## Sn₃SSe₅ (space group P3m1)
DFT-LDA results
hole effective mass (harmonic mean over directions): 0.553 m_0

## CoCuIn (space group P3m1), +1% biaxial strain parallel to (0001)
DFT-LDA results
cell volume per atom: 13.4 Å^3/atom

## rhombohedral cadmium metastannate, -1.5% biaxial strain parallel to (0001)
PBEsol+D3 results
strain energy E_s: 5.410 meV per atom
mean in-plane stress σ_∥ (positive = tensile): -4.454 GPa

## Ga₄SeS₃ (space group P3m1), +1% biaxial strain parallel to (0001)
r2SCAN+D3(BJ) results
cell volume per atom: 22.7 Å^3/atom

## GaVC₂ (space group P3m1), +3.6% biaxial strain parallel to (0001)
r²SCAN results
average DOS within approximately ±0.2 eV of the Fermi level: 0.283 states/eV per atom

## Ti4IrPd3 (space group P4/mmm)
WC results
average DOS within approximately ±0.2 eV of the Fermi level: 1.305 states/eV per atom

## Pb2SnSe3 (space group P-3m1)
MACE-MPA-0 (machine-learned potential) results
cell volume per atom: 29.4 Å^3/atom

## Hf₃VC₄ (space group Pm3̄m)
GGA-PBEsol results
a-axis lattice constant: 4.520 angstrom
theoretical density: 11.41 g/cc
average nearest-neighbor distance ⟨d_NN⟩: 2.260 angstrom